First-principles data

| Crystal | Space group | Case | Functional | Remark | Result |
|---|---|---|---|---|---|
| monoclinic ZrO2 | P21/c | arsenic substituting for oxygen (AsO), 3-coordinate O site, mean O–Zr bond length 2.09 Å, spin-only moments 0 μB (charge +1) and 1 μB (charge 0), charge +1 in a higher-lying local minimum | HISS | it has rearranged away from the named sites; a lower electronic state was found; one charge is never the lowest (negative U); the carrier changes its orbital on the way; the host also self-traps holes; such barriers missed their lab check, and real ones can be far lower | nonradiative hole capture barrier in the Marcus approximation, charge state 0 before capture 0.92 eV |
| diamond cubic Si | - | sulfur–sulfur complex (SSi–SSi), spin-polarized, total moment 1 μB at charge state +1 and 0 μB at charge state 0 | hybrid DFT (HSE06) | depends on the cell's size; such barriers missed their lab check, and real ones can be far lower | non-radiative electron-capture barrier by Marcus theory, starting from charge state +1 0.17 eV |
| monoclinic Ga2O3 | - | rhenium substituting for gallium (ReGa), 4-coordinate Ga site, mean Ga–O bond length 1.84 Å, spin-only moments 0 μB (charge +4) and 1 μB (charge +3), charge +3 in a higher-lying local minimum | DFT (r2SCAN) | one vibration describes it poorly; such barriers missed their lab check, and real ones can be far lower | non-radiative electron-capture barrier by Marcus theory, starting from charge state +4 0.39 eV |
| bixbyite In2O3 | - | hafnium–vacancy complex (HfIn–VO), In site with 6 O ligands, mean bond length 2.19 Å, net spin moment 1 μB when the charge is +2 and 0 μB when it is +1 | DD-r²SCAN | the pair isn't bound at some charges; the host also self-traps holes; from an extrapolated curve; such barriers missed their lab check, and real ones can be far lower | nonradiative hole capture barrier in the Marcus approximation, charge state +1 before capture 1.69 eV |
| w-AlN | - | gold substituting for aluminum (AuAl), spin-polarized, total moment 1 μB at charge state -1 and 0 μB at charge state -2 | HISS | the carrier changes its orbital on the way; such barriers missed their lab check, and real ones can be far lower | non-radiative electron-capture barrier by Marcus theory, starting from charge state -1 2.36 eV; nonradiative hole capture barrier in the Marcus approximation, charge state -2 before capture 1.98 eV |
| anatase TiO2 | I41/amd | nitrogen substituting for oxygen (NO), spin-polarized, total moment 0 μB at charge state +7 and 1 μB at charge state +6 | hybrid DFT (HSE06) | it has rearranged away from the named sites; the same atoms are lower as another defect; one charge is never the lowest (negative U); an unsure charge correction; one vibration describes it poorly; the host also self-traps holes; from an extrapolated curve; such barriers missed their lab check, and real ones can be far lower | nonradiative hole capture barrier in the Marcus approximation, charge state +6 before capture 0.00 eV |
| hexagonal BN | - | interstitial hydrogen (H_i), spin-polarized, total moment 1 μB at charge state 0 and 0 μB at charge state -1 | DD-r²SCAN | one charge is never the lowest (negative U); the carrier moves to other atoms on the way, and a lower barrier may exist; such barriers missed their lab check, and real ones can be far lower | nonradiative hole capture barrier in the Marcus approximation, charge state -1 before capture 0.86 eV |
| 4H-SiC | - | vacancy–hydrogen complex (Vac_C–H_i), h configuration on the C sublattice, M(q = +3) = 0 μ_B, M(q = +2) = 1 μ_B, with the q = +3 state metastable | HISS | one charge is never the lowest (negative U); other motions may carry the capture; one vibration describes it poorly; such barriers missed their lab check, and real ones can be far lower | non-radiative electron-capture barrier by Marcus theory, starting from charge state +3 1.03 eV |
| zincblende Si0.5Ge0.5 | - | carbon–vacancy complex (CSi–VGe), atomically ordered alloy, net magnetization 0 μB/cell (q = 0), 1 μB/cell (q = -1) | hybrid DFT (HSE06) | the same atoms are lower as another defect; the spin is unsure; may be a broken-symmetry spin state; other motions may carry the capture; such barriers missed their lab check, and real ones can be far lower | non-radiative electron-capture barrier by Marcus theory, starting from charge state 0 0.14 eV |
| wurtzite GaN | - | indium–nitrogen complex (In_Ga–N_i), spin-polarized, total moment 1 μB at charge state +2 and 2 μB at charge state +1 | DD-r²SCAN | the pair isn't bound at some charges; such barriers missed their lab check, and real ones can be far lower | non-radiative electron-capture barrier by Marcus theory, starting from charge state +2 1.37 eV; E_b,p (classical, CC diagram, q = +1 before capture) 0.03 eV; nonradiative hole capture barrier in the Marcus approximation, charge state +1 before capture 0.04 eV |
| zincblende GaAs | - | interstitial tungsten (W_i), spin-polarized, total moment 1 μB at charge state +1 and 0 μB at charge state 0 | HISS | such barriers missed their lab check, and real ones can be far lower | nonradiative hole capture barrier in the Marcus approximation, charge state 0 before capture 1.29 eV |
| monoclinic HfO2 | P21/c | hydrogen–oxygen complex (H_i–O_i), spin-polarized, total moment 1 μB at charge state 0 and 0 μB at charge state -1 | hybrid DFT (HSE06) | one charge is never the lowest (negative U); the host also self-traps holes; such barriers missed their lab check, and real ones can be far lower | nonradiative hole capture barrier in the Marcus approximation, charge state -1 before capture 0.00 eV |
| cassiterite (SnO2) | - | carbon substituting for oxygen (CO), N↑ − N↓ equivalent to 1 μB at q = +5 and 0 μB at q = +4, higher-lying local minimum at q = +5 | hybrid DFT (HSE06) | it has rearranged away from the named sites; one charge is never the lowest (negative U); the same atoms are lower as another defect; a lower electronic state was found; an unsure charge correction; such barriers missed their lab check, and real ones can be far lower | non-radiative electron-capture barrier by Marcus theory, starting from charge state +5 0.07 eV; E_b,p (classical, CC diagram, q = +4 before capture) 0.18 eV; nonradiative hole capture barrier in the Marcus approximation, charge state +4 before capture 0.11 eV |